First-principles data

gas-phase dissociation GeH2(NMe2) → GeH2 + NMe2 by PBE0-D3(BJ)//ωB97X-D3(BJ) (remark: not checked against measurements) -> bond dissociation energy at 0 K 2.13 eV